Computed values

## MgAg2SiS4 (space group #121)
PET-MAD-S 1.6+D3(BJ) (machine-learned potential) results
bulk modulus: 63 GPa